Simulation summary

Within LDA on PBEsol geometries, randomly placed Mg atoms on Al sites in Al (Fm-3m) (12.0 per 100 lattice sites) is found to have an electronic density of states at the Fermi energy, N(E_F) of 0.40 states/(eV atom).
Within ωB97M-V/SMD//B3LYP-D4, the transition structure of aqueous In-N bond scission by water in the InF₂(H₂O)-NHIn(OH)₂(H₂O) cluster representing InN (3 further explicit waters, in pure water, hydrolysis; at this point: In-N breaks and H transfer) is found to have an In(central)–N(leaving) Wiberg index of 0.11, a charge of the central In in Knizia's intrinsic atomic orbital scheme of 1.65 e and a q_IAO(leaving N) of -1.02 e.
Within DD-RSH-CAM, Alᵢ in alpha-tin monoxide (remark: a lower state may be missing; a charge may not be stable; a further charge may be stable; this method missed its lab check) is found to have an upper limit of the stable charge-state range of 1 e.
substitutional tin (Sn_In) with additional fluorine near the a-HfO₂/a-In₂O₃ heterointerface (6.6 angstroms inside the In₂O₃ (amorphous) from interface 1) was studied in HSE06 (remark: one site in one model; includes a wider rearrangement of the stack; not checked against measurements), where its binding energy (positive if bound) relative to interstitial F 5.8 Å into the amorphous In₂O₃, Fermi level at the CBM of amorphous In₂O₃ equals -0.57 eV.
Within PBEsol on rescaled r2SCAN geometries, a free-standing 1.8 nm thick (100) film of HfN (Fm-3m) (8 atomic layers) (remark: this method missed its lab check on elements' work functions) is found to have a workfunction ϕ of 2.33 eV.
gaseous OsCl3 (name: osmium trichloride) was studied in binary-encounter-Bethe (BEB) theory on G0W0 levels//ωB97X-D3(BJ) (remark: not checked against measurements), where its total ionization cross section at an incident electron energy of 70 eV equals 16.0 Å², its total ionization cross section at an incident electron energy of 100 eV equals 15.4 Å², its total ionization cross section at an incident electron energy of 200 eV equals 12.0 Å², its total ionization cross section at an incident electron energy of 500 eV equals 6.93 Å² and its total ionization cross section at an incident electron energy of 1000 eV equals 4.18 Å².
the reaction Ni(dmap)2* → Ni(dmap)* + dmap* on Al/Ni-terminated NiAl(110) precovered with 4.9 C2H5 per nm² (1.64 nm² cell, dmap: 1-dimethylamino-2-propoxide) was studied in optB88-vdW//rev-vdW-DF2 (remark: the same calculation in rev-vdW-DF2 missed its lab check on clean surfaces' barriers; the layer rearranges into a higher form than its reference, and a lower one may exist; any barrier to entering the layer is left out; the saddle is mainly another motion than the bond's breaking; DFT didn't follow the whole path), where its transition-state energy relative to the gas-phase reactant equals -0.22 eV.
F-43m GaAs containing 6.9×10²⁰ cm⁻³ of Sc_Ga defects (3.12% of Ga sites) (non-SOC calculation, ordered array of neutral impurities, host at its undoped r2SCAN lattice constants) was studied in TASK on r2SCAN geometries (remark: the same calculation in HSE06 missed its lab check), where its theoretical E_g(doped) − E_g(undoped), taken between host-like band edges equals 0.106 eV.
the reaction Ru(CH2CHCHCH2)(PhEt)* → Ru(CH2CHCHCH2)* + PhEt* on Ru(10-15) precovered with 11.8 H per nm² (1.69 nm² cell, PhEt: ethylbenzene) was studied in rev-vdW-DF2 (remark: this method missed its lab check on clean surfaces' barriers; the clean surface's value is doubtful), where its transition-state energy relative to that on the clean surface, both referenced to the gas phase equals 1.53 eV.
Within r2SCAN, Bi_P in ordered In₀.₂₅Al₀.₇₅P (No. 215) (ordered phase of the alloy) is found to have a nearest-neighbour Bi–Al distance, charge state +1 of 2.67 angstrom and a Bi off-site displacement, q = +1 of 0.09 angstrom.
Within HSE06-D3(BJ)//r2SCAN+rVV10, the reaction H2O → OH* + H* (dissociative adsorption) on bare wurtzite ZnO(10-10) (lateral cell size 1.34 nm²) (remark: r2SCAN+rVV10 missed its lab check on barriers; a higher saddle may lie on the way; a lower path may exist) is found to have an E(TS) − E(adsorbed reactants) of 0.57 eV, a saddle-point energy relative to the reactant asymptote of -0.64 eV and a ΔE‡_rev of 0.55 eV.
The reaction Si-O + HCl → Si-Cl + H-O of one molecule with one Si-O bond in amorphous SiOₓ with x = 1.75 (modelled as Si40O70) (at one 1.63 Å bond picked as typical, with the attacked Si bonded to 4 O, and the leaving O to 2 Si at an angle of 137° to the bond) was studied in transition-state theory on r2SCAN+rVV10 (remark: not checked against measurements; the glass is a bond-switching model; rough, as the saddle's unstable mode wasn't resolved; no tunnelling or back reaction), where its log10 prefactor (s⁻¹, incl. ZPE term, 900 °C) equals 11.4.
Within PBEsol on HSE06 geometries, the Zn_Al-N_O associate in corundum (alumina) (charge +1, spin 1/2, about C1 symmetry, nucleus: O with 3 Al at 1.83 to 1.94 Å and 1 Zn at 2.01 Å, 2.99 Å from the atom with the most spin) (remark: this charge is never the stable one) is found to have an a_iso(¹⁷O) of -9.07 MHz, a uniaxial hyperfine constant b of the oxygen-17 nucleus (A∥ = a + 2b) of -6.21 MHz, a nuclear quadrupole coupling constant of ¹⁷O of 1.85 MHz and a local spin population from Voronoi analysis of 0.036 electrons.
Within r2SCAN, Li on Ga's site next to P on N's site in wurtzite GaN (P63mc) (charge -2) (remark: such values missed their lab check) is found to have an initial-state contribution to the N 1s XPS binding-energy shift from the pristine crystal, averaged over 3 atoms 2.4 Å from the defect centre of -1.92 eV and a N 1s initial-state CLS (binding-energy scale, perfect-crystal reference) of one atom at a distance of 3.8 Å from the defect centre of -0.70 eV.
An O atom (bonded to 1 Ga and 2 Zn; 3.19 Å from the defect) at an O vacancy (charge +2; the missing O was bonded to 2 In and 2 Zn; nearest metals In at 2.4 Å, In at 2.4 Å, Zn at 2.6 Å, Zn at 3.4 Å and Zn at 3.5 Å) in amorphous mixed oxide of indium, gallium and zinc in the atomic proportions 2:1:3 was studied in r2SCAN (remark: not checked against measurements; a learned potential made the glass; without the cell's charged background, about 0.2 eV higher per unit of positive charge; with the core hole its sign may differ), where its initial-state O 1s core-level shift (CLS) from the mean O binding energy in the defect-free film equals 0.64 eV and its initial-state O 1s core-level binding energy shift relative to the same atom in the defect-free structure equals 0.25 eV.
Within HSE06, the Zr_Al-S_N associate in aluminum nitride (charge q = 0, electron spin 1, symmetry ≈ C_3v) is found to have a net spin magnetization summed over all Al sites of 0.43 electrons, a net spin magnetization summed over all N sites of 0.39 electrons, a net spin magnetization summed over all S sites of 0.14 electrons and a net spin magnetization summed over all Zr sites of 1.04 electrons.